Computed values

the gas-phase dissociation Co(CO)(NO)(thf) → Co(CO)(thf) + NO (thf: tetrahydrofuran) was studied in PBE0-D3(BJ)//ωB97X-D3(BJ) (remark: not checked against measurements), where its bond dissociation energy at 0 K equals 1.91 eV.